Task: estimate the r²SCAN+SOC result for V9W(010) surface in P21/m (t_film = 4.2 Å) (remark: doubtful: it includes the strain energy of another functional's geometry).
Answer: surface energy 2.78 J/m2